DFT results

With r²SCAN, we obtain for RbCsBr2Cl4 (R-3m) ((1,1) superlattice) an E_f of -1.28 eV atom⁻¹. With MS0, we obtain for Hf2ZnN (R-3m) (remark: doubtful: it includes the strain energy of another functional's geometry) an E_f of -0.99 eV atom⁻¹. Calculations on Sc2CdO (R-3m) with HSE06 yield a density of electronic states g(E) within roughly 0.4 eV on either side of the Fermi level of 0.438 states/eV per atom. Calculations on SnV (P6/mmm) with LAK (remark: doubtful: it includes the strain energy of another functional's geometry) yield an E_f of 0.01 eV atom⁻¹.